Computed values

With r2SCAN+U, we obtain for the niobium vanadium oxide NbVO4 (space group C2) a quadrupole coupling size (V) of 7.40 MHz and a highest NQR line (V) of 1.52 MHz.